Calculated properties

Calculations on a nanosheet of zirconium diselenide (ZrSe₂) with r²SCAN yield an EA of 5.15 eV.

With PBEsol, we obtain for a nanosheet of copper tungsten sulfide (Cu₂WS₄) (+4% biaxial strain in its plane) an EA of 4.28 eV.

With LDA, we obtain for a nanosheet of BiSb₃Te₆ an EA of 4.74 eV.

Calculations on a nanosheet of GaIn₅Te₆ with PBE yield an EA of 3.79 eV.

With PBEsol, we obtain for a sheet of HfTiS2Se2 (+6% biaxial strain in its plane) (remark: doubtful) an EA of 5.56 eV.

Calculations on a sheet of GeS2 with WC yield an EA of 4.15 eV.

With HSE06@PBE, we obtain for a sheet of CdI2 an EA of 3.58 eV.

Calculations on a nanosheet of GST124 (GeSb₂Te₄) (on the lattice of SnSb2Te4) with HSE06 yield an EA of 4.24 eV.

With HSE06, we obtain for a nanosheet of molybdenum(IV) sulfide (MoS₂) an EA of 4.25 eV.

Calculations on a nanosheet of WMoTe₃S with rev-vdW-DF2 yield an EA of 3.90 eV.

With rev-vdW-DF2, we obtain for a nanosheet of aluminum nitride (AlN) an EA of 2.72 eV.

With LAK, we obtain for a nanosheet of In₄Se₃S (remark: doubtful) an EA of 4.11 eV.

Calculations on a nanosheet of BiSbSeTe₂ (+0.5% biaxial strain in its plane) with PBEsol (remark: doubtful) yield an EA of 4.34 eV.

With LDA, we obtain for a nanosheet of BiSbS₃ (remark: doubtful) an EA of 5.49 eV.

Calculations on a nanosheet of germanium monoselenide (GeSe) with PBE yield an EA of 3.38 eV.

Calculations on a nanosheet of CdCaCl₄ (-1.5% uniaxial strain in its plane, at right angles to a shortest lattice vector) with revPBE+D3 yield an EA of 3.98 eV.